| Compound | Space group | Theory | Remark | Energy of mixing from Zr2SnSiO8 and Ti2SnSiO8 in the I-4m2 structure [meV/atom] |
|---|---|---|---|---|
| tetragonal SnTiZrSiO8 | #119 | SevenNet-0 (machine-learned potential) | doubtful: the cell and its end members may not have kept one structure | 42.48 |